Calculations on a (11-20) slab of rhombohedral TiNbCN (R3m, no. 160) (9.3 Å thick layer) with PBE yield a density of states within about 0.2 eV of the Fermi energy of 0.373 states/eV per atom.